{"compound": "rock-salt ScSe", "space_group": "No. 225", "method": "Meep, on r2SCAN", "extinction ratio of the wire grid at 365 nm [dB]": 5.2, "wire-grid polarizer transmittance at 365 nm [%]": 82}
{"compound": "ScNb3Se6", "space_group": "P6322", "method": "Meep, on r2SCAN+rVV10 with the gap of HSE06", "extinction ratio of the wire grid at 365 nm [dB]": 25.5, "wire-grid polarizer transmittance at 365 nm [%]": 67}
{"compound": "trigonal Rh₁₁VO₁₈", "space_group": "No. 143", "system": "gap: own, wavelength: 365, period: 100, width: 30, height: 150", "method": "Meep, on r2SCAN+U", "extinction ratio of the wire grid at 365 nm [dB]": 27.3, "wire-grid polarizer transmittance at 365 nm [%]": 65}
{"compound": "Ti20Ge9Sb3", "space_group": "Pm", "method": "Meep, on r2SCAN", "extinction ratio of the wire grid at 365 nm [dB]": 25.7, "wire-grid polarizer transmittance at 365 nm [%]": 66}
{"compound": "tetragonal Re₈CuSi₅", "space_group": "No. 123", "method": "Meep, on r2SCAN", "extinction ratio of the wire grid at 365 nm [dB]": 43.8, "wire-grid polarizer transmittance at 365 nm [%]": 63}
{"compound": "tetragonal Re₄IrAl₂", "space_group": "No. 139", "method": "Meep, on r2SCAN", "extinction ratio of the wire grid at 365 nm [dB]": 43.5, "wire-grid polarizer transmittance at 365 nm [%]": 62}
{"compound": "ScSe5", "space_group": "Cmcm", "method": "Meep, on r2SCAN+rVV10", "extinction ratio of the wire grid at 365 nm [dB]": 12.0, "wire-grid polarizer transmittance at 365 nm [%]": 65}
{"compound": "trigonal ordered GeSb₀.₅As₁.₅", "space_group": "No. 156", "method": "Meep, on r2SCAN+rVV10", "extinction ratio of the wire grid at 365 nm [dB]": 59.0, "wire-grid polarizer transmittance at 365 nm [%]": 57}
{"compound": "hexagonal Er₃Ru₄Al₁₂", "space_group": "No. 194", "system": "gap: HSE06, wavelength: 365, period: 100, width: 30, height: 150", "method": "Meep, on r2SCAN", "extinction ratio of the wire grid at 365 nm [dB]": 29.0, "wire-grid polarizer transmittance at 365 nm [%]": 65}
{"compound": "monoclinic LiSrAlSb₂", "space_group": "No. 10", "method": "Meep, on r2SCAN with the gap of HSE06", "extinction ratio of the wire grid at 365 nm [dB]": 42.5, "wire-grid polarizer transmittance at 365 nm [%]": 60}
{"compound": "trigonal AgScTe₂", "space_group": "No. 156", "method": "Meep, on r2SCAN+rVV10 with the gap of HSE06", "extinction ratio of the wire grid at 365 nm [dB]": 22.7, "wire-grid polarizer transmittance at 365 nm [%]": 69}
{"compound": "tetragonal HfTa₇Ge₈As₇Se", "space_group": "No. 99", "method": "Meep, on r2SCAN", "extinction ratio of the wire grid at 365 nm [dB]": 56.8, "wire-grid polarizer transmittance at 365 nm [%]": 59}
{"compound": "cubic Sc₄Ru₃Al", "space_group": "No. 229", "method": "Meep, on r2SCAN", "extinction ratio of the wire grid at 365 nm [dB]": 36.6, "wire-grid polarizer transmittance at 365 nm [%]": 64}
{"compound": "tetragonal ordered In₀.₅Ga₀.₅Sb", "space_group": "No. 122", "system": "gap: own, wavelength: 365, period: 100, width: 30, height: 150", "method": "Meep, on r2SCAN+rVV10", "extinction ratio of the wire grid at 365 nm [dB]": 57.5, "wire-grid polarizer transmittance at 365 nm [%]": 58}
{"compound": "orthorhombic PdP₂", "space_group": "No. 64", "method": "Meep, on r2SCAN", "extinction ratio of the wire grid at 365 nm [dB]": 36.0, "wire-grid polarizer transmittance at 365 nm [%]": 64}
{"compound": "Sr2Pd9Sb3", "space_group": "C2/c", "method": "Meep, on r2SCAN", "extinction ratio of the wire grid at 365 nm [dB]": 19.8, "wire-grid polarizer transmittance at 365 nm [%]": 63}